Simulation summary

Nb substituting for Ru (Nb(Ru)) (site 1 of 2) in 9R-barium ruthenate (space group R-3m) (1 in 6) was studied in r2SCAN, where its DOS near EF (about ±0.4 eV) equals 0.514 states/eV per atom.